Computed values

[r²SCAN] Al₁₀Os₂Lu (space group Cmcm, No. 63): current spin polarization P (majority minus minority) = 0.00 %, ħω_p (minimum over directions) = 1.86 eV, ωp (maximum over directions) = 2.30 eV, ρ × λ = 38.7 10⁻¹⁶ Ω m², resistivity × electron MFP, best axis = 33.7 10⁻¹⁶ Ω m², resistivity–mean free path product along the least favorable axis = 46.8 10⁻¹⁶ Ω m²
[r²SCAN] YPdAl (space group Pnma): width of the energy window where the principal components of Re ε differ in sign = 0.00 eV, chroma C* = 4, perceptual lightness L* = 79.8, CIE a* = 0.00, b* (yellowness/blueness) = 4, minimum plasma energy over polarizations = 2.81 eV